DFT results

According to optB88-vdW//rev-vdW-DF2, SiH2OH* on Mo(321) (remark: the same calculation in rev-vdW-DF2 missed its lab check) has a formation energy taking H2O(g), SiH4(g) and H2(g) as reference states of -3.14 eV. At the r²SCAN+rVV10//rev-vdW-DF2 level, Ru(CH3C(O)CC(CH3)O) adsorbed on Ru/Si-terminated CsCl-type RuSi(110) (remark: the same calculation in rev-vdW-DF2 missed its lab check) shows an energy of formation from Ru(s), CH4(g), H2O(g) and H2(g) of 6.58 eV. At the RPBE//rev-vdW-DF2 level, SiBr2I surface species on an MoSi2(112) slab (tetragonal, Si-terminated) (remark: the same calculation in rev-vdW-DF2 missed its lab check) shows a formation energy referenced to gas-phase HBr, SiH4, HI and H2 of -2.53 eV. At the optB88-vdW//rev-vdW-DF2 level, Ru(EtCp) adsorbed on Ru(10-15) (remark: the same calculation in rev-vdW-DF2 missed its lab check) shows a formation energy relative to Ru(s), CH4(g) and H2(g) of 4.40 eV. According to optB88-vdW//rev-vdW-DF2, SiC on the Al/Co-terminated (110) surface of CoAl (remark: the same calculation in rev-vdW-DF2 missed its lab check) has a formation energy taking CH4(g), SiH4(g) and H2(g) as reference states of 1.61 eV. At the r²SCAN level, near-interface O vacancy in Al2O3/Al0.25Ga0.75N(0001) (1.1 Å into the amorphous Al2O3 from interface 1, the Ga face, (0001), of Al0.25Ga0.75N against Al2O3, at a site bonded to 2 Al + 1 Ga, Fermi level at the VBM of Al0.25Ga0.75N, against O2 molecules) (remark: one site in one model; a lower structure may be missing; not checked against measurements) shows a defect formation energy E_f for q = +2 of 1.81 eV. At the r²SCAN level, interstitial H near the interface of Si4O5N2 on Si(001) (0.9 Å into the Si from interface 2, bonded to 1 N at charge +1, bonded to 1 Si at charge -1, Fermi level at the VBM of Si, against H2 molecules) (remark: one site in one model; its depth differs with its charge; not checked against measurements) shows a defect formation energy E_f for q = -1 of 1.84 eV. According to RPBE//rev-vdW-DF2, surface-bound Mo(NH2)(CO) on (001)-oriented, Mo/N-terminated beta-phase Mo2N (remark: the same calculation in rev-vdW-DF2 missed its lab check) has a formation energy E_f with respect to solid molybdenum and gaseous CH4, H2O, NH3 and H2 of 2.01 eV. According to RPBE//rev-vdW-DF2, atomic B adsorbed on Ni-terminated δ-Ni2Si(100) (axes b < a < c) (remark: the same calculation in rev-vdW-DF2 missed its lab check) has a ΔE_form (ref. BH3(g) and H2(g)) of -0.26 eV. According to PBEsol on r²SCAN geometries, the V_Ta^{×} defect in TaC in Fm-3m (element-rich limits at μi = μi(pure element) or where a vacancy formation energy reaches zero, other compounds neglected) (remark: not checked against measurements) has a Ta-rich formation energy of 3.23 eV and a C-rich formation energy of 2.81 eV. According to r²SCAN+rVV10//rev-vdW-DF2, SiI2CH2CHCH2 on the Co/Si-terminated (100) surface of CoSi (remark: the same calculation in rev-vdW-DF2 missed its lab check; a pose with a barely broken bond is lower; some starts fell apart, so it may be short-lived; the slab's lower magnetic state isn't used) has a formation energy referenced to gas-phase CH4, SiH4, HI and H2 of -1.41 eV. At the HSE06 (relaxed in HSE06) level, interstitial O in amorphous Ga-Zn oxide (Ga:Zn = 1:5) (at a site where it rests at charge 0 as a peroxide ion, with O bonded to Zn at 1.97 Å, Zn at 2.26 Å, Zn at 2.31 Å, Zn at 2.35 Å, and O bonded to Zn at 2.01 Å, Zn at 2.16 Å, Fermi level at the conduction band minimum, against ½O2) (remark: a learned potential made the glass; not checked against measurements, and a related check on crystals missed; one site in one model) shows an E^f (q = 0) of 0.62 eV and an E^f (q = -2) of -1.50 eV. According to r²SCAN, F on O's site in amorphous In-Ga-Zn oxide (In:Ga:Zn = 4:2:3) (at an O site originally bonded to Zn at 2.08 Å, In at 2.11 Å, In at 2.18 Å, In at 2.21 Å, Fermi level at the conduction band minimum, against ½F2 and ½O2) (remark: a learned potential made the glass; not checked against measurements; one site in one model) has an E^f (q = +1) of -1.33 eV. According to HSE06 (relaxed in HSE06), substitutional N on the O site in amorphous In-Ga-O (In:Ga = 1:5) (O site, d(Ga–O) = 1.84, 1.90, 1.98 Å in the defect-free cell, EF = E_CBM, chemical potentials from ½N2 and ½O2) (remark: a learned potential made the glass; not checked against measurements, and a related check on crystals missed; one site in one model) has an E^f (q = +1) of 5.47 eV and an E^f (q = 0) of 4.59 eV. At the DD-PBE0 level, O_i in a-In-Zn-O (In:Zn = 2:1) (site that forms a peroxide in charge state 0, with one O bonded to Zn at 2.08 Å and In at 2.18 and 2.44 Å and the other to In at 2.26 and 2.27 Å, EF at the CBM, referenced to ½O2) (remark: a learned potential made the glass; not checked against measurements, and a related check on crystals missed; one site in one model) shows an E^f (q = 0) of 1.19 eV. According to r²SCAN, a peroxide-type STH defect (q = +2) in a-InGaZnO4 (within a few Å of an O site at EV, initially d(O–Ga) = 1.87 Å and d(O–Zn) = 1.94, 2.07 Å, EF = EC, vs. pristine film) (remark: a learned potential made the glass; not checked against measurements, and a related check on crystals missed; one site in one model; the holes would rather be in the valence band) has an E^f (q = +2) of 2.74 eV. At the optB88-vdW//rev-vdW-DF2 level, TiCl2 adsorbed on Al-terminated γ-TiAl(110) (remark: the same calculation in rev-vdW-DF2 missed its lab check) shows a formation energy relative to Ti(s), HCl(g) and H2(g) of -3.93 eV. At the optB88-vdW//rev-vdW-DF2 level, Rh(CH2CHCH2)* on Rh(111) (remark: the same calculation in rev-vdW-DF2 missed its lab check) shows a formation energy relative to Rh(s), CH4(g) and H2(g) of 2.99 eV. According to r²SCAN+rVV10//rev-vdW-DF2, SiH2I adsorbed on Si-terminated CoSi2(111) precovered with 16.1 Si per nm² (1.12 nm² cell) (remark: the same calculation in rev-vdW-DF2 missed its lab check on clean surfaces) has a formation energy taking SiH4(g), HI(g) and H2(g) as reference states of -1.64 eV and an adsorption energy difference from the bare surface (positive if weaker) of 0.32 eV. At the optB88-vdW//rev-vdW-DF2 level, cyclo[CH(SiI)CHCHCHCH]* on Si-terminated NbSi2(10-12) (remark: the same calculation in rev-vdW-DF2 missed its lab check) shows a formation energy referenced to gas-phase HI, SiH4, CH4 and H2 of 3.74 eV. According to rev-vdW-DF2, CHCF2* on Ir(111) (remark: this method missed its lab check) has a formation energy taking CH4(g), HF(g) and H2(g) as reference states of 2.64 eV. At the r²SCAN+rVV10//rev-vdW-DF2 level, Ti(CH3)CpCl2 adsorbed on Al-terminated Al3Ti(110) (remark: the same calculation in rev-vdW-DF2 missed its lab check) shows an energy of formation from Ti(s), CH4(g), HCl(g) and H2(g) of 2.45 eV. At the RPBE//rev-vdW-DF2 level, SiI surface species on an WSi2(112) slab (tetragonal, Si-terminated) (remark: the same calculation in rev-vdW-DF2 missed its lab check) shows a formation energy taking SiH4(g), HI(g) and H2(g) as reference states of -0.73 eV. At the r²SCAN+rVV10//rev-vdW-DF2 level, Al(CH3CH(CH2)CH3)2Cp adsorbed on Al/Ir-terminated IrAl(110) (remark: the same calculation in rev-vdW-DF2 missed its lab check) shows a formation energy E_f with respect to Al(CH3CH(CH2)CH3)2Cp(g) of -3.90 eV and a formation energy relative to Al(s), CH4(g) and H2(g) of 8.36 eV.